[HSE06 on r2SCAN geometries] amorphous In-Ga-Zn-O (In:Ga:Zn = 3:1:1), O atom (bonded to 3 In and 1 Ga; 2.65 Å from the defect) at an O vacancy with one H 2.2 Å away (charge -1; as H on metal; the missing O was bonded to 4 In; the metals nearest to the vacant site are In at 1.8 Å, In at 2.0 Å, In at 2.4 Å, In at 2.6 Å and In at 3.7 Å) (remark: such values missed their lab check; a learned potential made the glass; it may ionize in a larger cell; metals trap two of the electrons, and in HSE06 such forms are almost never as stable as charge +1; the sign means little, as η is near 1): nuclear quadrupole coupling constant C_Q of ¹⁷O = 2.49 MHz
[r2SCAN+rVV10] AlEt3 adsorbed on Si(100)-(2×1), with one NH2 and one H on each dimer, and every NH2 on the same side of the row, coverage 0.85 per nm², intact (remark: not checked against measurements; counts from the monomer, though the vapour can be largely dimers): E_ad (negative values indicate attraction to the surface) = -1.49 eV
[DFT-r2SCAN] HfN in Fm-3m, In diffusing by the vacancy mechanism, substitutional on the Hf site, paired with V_Hf: indium Bader net charge in the minimum-energy state = 1.65 e, magnetic moment of the indium atom in the minimum-energy configuration = 0 μ_B, defect-induced volume change upon relaxation, lowest-energy state = -0.5 Å3, closest In-N contact in the lowest-energy structure = 2.20 Å
[harmonic transition-state theory on optB88-vdW//rev-vdW-DF2] elementary step cyclo[CH2CH2CHCHCH2CHCHCH]* + O* -> cyclo[CH2CHCHCH2CHCHCHCH]* + OH* on the Rh(100) surface (remark: the same calculation in rev-vdW-DF2 missed its lab check on barriers): log10 of the forward rate coefficient in s⁻¹ per surface site at 200 °C, for unit coverages of the reactants = 4.6, log10 of the forward rate coefficient in s⁻¹ per surface site at 300 °C, for unit coverages of the reactants = 6.0, log10 of the forward rate coefficient in s⁻¹ per surface site at 400 °C, for unit coverages of the reactants = 6.9, log10 k_b (s⁻¹ per site, unit coverages) at 300 °C = 1.1
[HSE06 at r2SCAN's lattice] wurtzite GaN in P63mc, B on Ga's site next to a vacancy of Ga, charge -1, C1 symmetry, local vibrational mode: the highest of 6 found about its light atoms: vibrational frequency in the harmonic approximation = 827 1/cm
[DFT-r2SCAN] amorphous oxide of Ga and Zn in the atomic ratio 5:1, O atom (bonded to 2 Ga and 1 Zn; 3.15 Å from the defect) at an O vacancy holding one H (charge +1; as H on metal; the missing O was bonded to 3 Ga; nearest metals Ga at 1.7 Å, Ga at 2.3 Å, Ga at 2.5 Å, Ga at 2.9 Å and Ga at 3.3 Å) (remark: such values missed their lab check; a learned potential made the glass): nuclear quadrupole coupling constant C_Q of ¹⁷O = 5.20 MHz, quadrupolar asymmetry = 0.68
[PBEsol on r2SCAN geometries] α-quartz SiO2(0001) with 9.7 geminal silanols per nm² plus 2.8 HF per nm², one impact of a neutral 50 eV Ar atom, incident along the normal, on a line that passes 1.49 Å from H 2.4 Å above the top and 1.65 Å from O 1.6 Å above the top, slab at 0 K (remark: not checked against measurements; a longer run might end differently; one trajectory, not a mean): permanent energy change from the Ar impact (relaxed slab with the Ar and any ejected species at rest, vs. untouched slab and free projectile) = 2.71 eV
[DFT-HSE06] an O vacancy near the interface of amorphous SiO2 on β-Ga2O3(010), 1.5 Å into the amorphous SiO2 from interface 1, at a site bonded to 2 Si (remark: one site in one model): net spin magnetic moment in charge state 0 = 0.00 μ_B, shortest Si-Si distance across the vacancy in charge state 0 = 2.48 Å
[HSE06 on r2SCAN geometries] amorphous In-Ga-Zn oxide (In:Ga:Zn = 1:2:1), Ga atom (neighbours O at 1.85, 1.96, 1.97 and 2.19 Å; H at 1.60 Å; nearest metal Ga at 3.04 Å; 1.6 Å from the defect) at interstitial H (charge -1; as H on metal; nearest metals Ga at 1.6 Å, Zn at 2.1 Å, In at 2.8 Å, Zn at 3.0 Å and Zn at 3.2 Å) (remark: such values missed their lab check; a learned potential made the glass; usually not the lowest form at this charge): ⁷¹Ga quadrupole coupling constant (C_Q) = -32.5 MHz, quadrupolar asymmetry = 0.25
[DFT-HSE06] α-Al2O3 in R-3c, Cl on O's site next to Ge on Al's site, charge -1, spin 1/2, about C1 symmetry, nucleus: O with 3 Al at 1.78 to 1.88 Å, 2.87 Å from the atom with the most spin: ¹⁷O isotropic hyperfine coupling constant = -11.5 MHz, anisotropic part b of the ¹⁷O hyperfine interaction (A∥ = a_iso + 2b) = -2.77 MHz, ¹⁷O C_Q = 3.64 MHz, η_EFG = 0.70, Voronoi atomic spin population ρ = 0.029 electrons, integrated s spin density inside the atomic PAW sphere = 0.001 electrons
[DFT-r2SCAN] beta-Ga2O3 in C2/m, S substituting for O adjacent to the O vacancy, 3-fold Ga-coordinated O site (mean distance 1.91 Å) and 3-fold Ga-coordinated O site (mean distance 1.87 Å), total magnetic moment 1 μB for q = +1 and 0 μB for q = 0, metastable configuration for q = +1 (remark: one charge is never the lowest (negative U); this method missed its lab check): ε(0/+) − E_v = 1.12 eV, E_c − ε(0/+) = 1.90 eV
[DFT-HSE06] 4H-SiC in P63mc, Pd substituting for Si, 4H polytype, charge -1, spin 3/2, on the hexagonal site of Si, about C3v symmetry, nucleus: C with 4 Si at 1.87 to 1.89 Å, 4.77 Å from the atom with the most spin, mean of 6 alike: isotropic ¹³C hyperfine coupling constant = 5.02 MHz, anisotropic ¹³C HFC A_aniso (A∥ = A_iso + 2A_aniso) = 1.12 MHz, Voronoi atomic spin population ρ = 0.028 electrons, integrated s spin density inside the atomic PAW sphere = 0.003 electrons, site-projected net spin of p character (PAW sphere) = 0.016 electrons
[DFT-HSE06] baddeleyite-type HfO2, C substituting for O adjacent to Sr substituting for Hf, charge -1, spin 1/2, on the O site with 3 Hf at a mean 2.08 Å, about C1 symmetry, nucleus: O with 3 Hf at 2.04 to 2.15 Å, 2.71 Å from the atom with the most spin: ¹⁷O HFC principal value A_ii (lowest in magnitude) = -5.89 MHz, ¹⁷O principal hyperfine coupling constant (middle by magnitude) = -6.25 MHz, ¹⁷O A-tensor eigenvalue of largest magnitude = -19.1 MHz, core-polarisation term of the isotropic ¹⁷O HFCC = 3.32 MHz
[HSE06 ΔSCF on r2SCAN+rVV10 geometries] p(2×2) asymmetric-dimer reconstruction of clean Ge(100), Zr atom (bonded to 3 N and 5 C) of intact adsorbed ZrCp(NMe2)3, 0.78 nm⁻² coverage (remark: its lab check passed, but had no case like this; its calibration, in a metal, may not carry over; less sure, as electrons probably drifted into a level that the hole pulls down; less sure for a transition metal in a compound): E_B(Zr 3d5/2) (adsorbate-free surface E_vac = 0, calibrated to one experimental line) = 186.68 eV
[DFT-PBEsol] fcc Ni, Mn-vacancy complex, at the global minimum of its migration energy profile: on-site magnetic moment of the solute = 3.0 μ_B, defect-induced change in total magnetic moment = 2.1 μ_B
[DFT-r2SCAN] TiC in Fm-3m, Fe diffusing by the vacancy mechanism, C sublattice, paired with V_C, rich limits at the elemental references or the onset of spontaneous vacancy formation, other compounds not considered (remark: this method missed its lab check; a lower path may be missing; diffusion in real samples may be far faster): activation energy for diffusion including vacancy formation in the titanium-rich limit = 2.13 eV, activation energy for diffusion including vacancy formation in the carbon-rich limit = 2.93 eV
[BEEF-vdW on rescaled rev-vdW-DF2 geometries] atomic nitrogen occupying a subsurface interstice of cobalt/silicon-terminated CoSi(100), N areal density 1.3 nm⁻², energetically preferred site in the top 2.15 Å of the solid (remark: the same calculation in rev-vdW-DF2 missed its lab check on pure metals): relative energy (on-surface nitrogen taken as zero) = 1.76 eV
[ωB97X-D3(BJ)] association complex formed by RhF6 and TiCl4 in the gas phase before they exchange ligands to yield RhClF5 and TiCl3F, quartet PES: Rh–F distance (bond broken in the reaction) = 2.01 Å, MBO(Rh–F) for the bond broken during the reaction = 0.40, Ti–Cl distance (bond broken in the reaction) = 2.43 Å, MBO(Ti–Cl) for the bond broken during the reaction = 0.63, Rh–Cl separation for the bond created by the reaction = 3.93 Å, Rh-Cl Mayer bond order (bond formed by the reaction) = 0.00
[r2SCAN+rVV10] TeO2 in the amorphous state, reaction Te-O + HF → Te-F + H-O of one molecule with one Te-O bond, single representative site in the absence of the molecule, bond length 1.91 Å, bond angle 131° at O, nearest neighbors 3 O for the attacked Te and 2 Te for the leaving O (remark: a learned potential made the glass): net charge on the attacked Te by Bader partitioning = 2.27 e, partial charge (Bader) on the leaving O = -1.20 e
[DFT-HSE06] beta-Si3N4 in P63/m, Pd on Si's site, charge -2, spin 1, about Cs symmetry, nucleus: Pd with 4 N at 2.03 to 2.06 Å, part of the defect and with the most spin (remark: transition-metal guests' couplings missed their lab check; the orbital term is left out, and may be large): Fermi contact hyperfine coupling of ¹⁰⁵Pd = 51.8 MHz, ¹⁰⁵Pd axial hyperfine constant b (with A∥ = a + 2b) = -11.0 MHz
[DD-PBE0 on HSE06 geometries] C in Fd-3m, substitutional Li, charge 0, spin 3/2, about C3v symmetry, nucleus: Li with 4 C at 1.74 to 1.78 Å, part of the defect, 1.74 Å from the atom with the most spin: a_iso(⁷Li) = -4.97 MHz, ⁷Li dipolar hyperfine coupling T (A∥ = a_iso + 2T) = 0.60 MHz, ⁷Li quadrupolar coupling constant C_Q = 0.00 MHz, Voronoi atomic spin population ρ = 0.313 electrons
[harmonic transition-state theory on rev-vdW-DF2] the reaction Ru(cymene)(tmm)* → Ru(cyclo[C(CH(CH3)2)CHCHC(CH2)CHCH])(tmm)* + H* on Ru(0001) precovered with 7.5 NH per nm², 1.59 nm² cell, cymene: p-cymene, tmm: trimethylenemethane (remark: this method missed its lab check on clean surfaces' barriers; the layer has a lower arrangement that the search missed; may be too fast, as any rise to the separated fragments isn't counted): log10 of the forward rate constant in s⁻¹ at 200 °C = 6.1, log10 of the forward rate constant in s⁻¹ at 300 °C = 7.2, log10 of the forward rate constant in s⁻¹ at 400 °C = 7.9
[r2SCAN+rVV10] monolayer boron phosphide on a polar monolayer of α-In2Se3-type Ga2S3, 2×2 on √3×√3 cells, rotated by 30°, the polar layer strained to fit, as the polar layer's dipole switches from away from boron phosphide to toward it (remark: not checked against measurements): area-normalized energy change = 0.69 meV/Å², electrostatic potential step change, top minus bottom vacuum = 2.853 V, change in the mean electrostatic potential at boron phosphide's atoms relative to the polar layer's = 1.345 V
[r2SCAN on r2SCAN+rVV10 geometries] Zr2Al2O7 in the amorphous state, one N2 molecule (remark: not checked against measurements; a learned potential made the glass; for the intact gas, which may also react with the glass; in some cells the gas is partly an ion, which semilocal DFT favours, or one of the path's saddles is unconfirmed, so the barrier may be too low, or a lower path may be missing, or the barrier is only a lower bound for its path): gas permeation barrier, taken as the maximum insertion energy along the easiest path through the glass with respect to the free gas (median of 5 supercells) = 5.34 eV, median percolation barrier for diffusion through 5 glass cells, each measured from its deepest site = 3.72 eV
[r2SCAN with a full core hole] amorphous Ga-Zn oxide (Ga:Zn = 2:1), O atom (neighbours Ga at 1.84 Å (which has 4 O), Ga at 1.94 Å (5 O), Zn at 2.03 Å (5 O), Zn at 2.15 Å (5 O)), defect-free, quenched sample 2, 1 eV broadening, energy scale calibrated to ZnO's measured peak (remark: not checked against measurements; a learned potential made the glass): O K-edge XANES peak height (absolute cross section, peak 1 of 3) = 1.19 Mb, oxygen K-edge photoabsorption cross section at peak 2 of 3 = 0.90 Mb, O K-edge XAS peak height (absolute cross section, 3rd of 3 peaks) = 0.71 Mb
[r2SCAN+rVV10 on r2SCAN geometries] bare TiN(111), ending in Ti, recoil ejection of N from the surface, N atom 1.14 Å below the topmost atom, with 6 N-Ti bonds to the surface, recoil along the outward surface normal, 0.93 nm² cell, 0 K (remark: not checked against measurements; r2SCAN probably overstates the slab's magnetism): vertical dissociation energy for removing a neutral nitrogen atom at fixed geometry = 8.84 eV
[ωB97M-V//ωB97X-D3(BJ)] the reactant complex of the gas-phase abstraction Mo(PhEt)2 + CH3 → Mo(cyclo[C(CH2CH2)CHCHCHCHCH])(PhEt) + CH4, doublet; PhEt: ethylbenzene (remark: not checked against measurements): relative enthalpy ΔH at 298 K (isolated reactants taken as zero) = -5.6 kJ mol⁻¹
[optB86b-vdW on r2SCAN geometries] Ni2Si in Pnma, Ta diffusing by the vacancy mechanism, substitutional on the Ni site, paired with a Ni vacancy, b < a < c setting (remark: the same calculation in r2SCAN missed its lab check): activation energy for diffusion with a frozen-in vacancy concentration = 1.44 eV
[r2SCAN+rVV10] ordered Mg0.75Cd0.25Te in P-43m, Pb substituting for Mg, ordered phase of the alloy: Bader charge of the Pb atom in charge state +2 = 0.69 e, Bader charge of the Pb atom in charge state +1 = 0.71 e, Bader charge of the Pb atom in charge state 0 = 0.73 e
[HSE06 on r2SCAN geometries] amorphous In2O3, O atom (bonded to 4 In; 3.40 Å from the defect) at an O vacancy with one H 2.8 Å away (charge -1; as H on metal; the missing O was bonded to 4 In; the metals nearest to the vacant site are In at 1.8 Å, In at 2.1 Å, In at 2.1 Å, In at 2.6 Å and In at 3.7 Å) (remark: such values missed their lab check; a learned potential made the glass; it may ionize in a larger cell; metals trap two of the electrons, and in HSE06 such forms are almost never as stable as charge +1; the sign means little, as η is near 1): nuclear quadrupole coupling constant C_Q of ¹⁷O = -2.05 MHz
[r2SCAN+rVV10] O/CoSi2(111) (Si-Co-Si trilayer termination) at 12.8 O nm⁻², from the clean surface, reaction 1/2 O2(g) → O(surface), 1.10 nm² surface cell (remark: not checked against measurements; a rebuilt layer, which a real surface needn't reach): average reaction energy from zero to this coverage = -4.14 eV, mean differential reaction energy over the coverage step from 8.2 per nm² to this coverage = -4.60 eV
[ωB97M-V/SMD//B3LYP-D4 with no outer waters] aqueous-phase ligand substitution [Sr(H2O)9]²⁺ + Br⁻ → [SrBr(H2O)6]⁺ + 3 H2O (remark: this method missed its lab check; the method's mean absolute error on like measurements is 9.3 log units): log₁₀ K_bind (25 °C) = 2.5, standard Gibbs free energy of reaction at 25 °C = -14.2 kJ mol⁻¹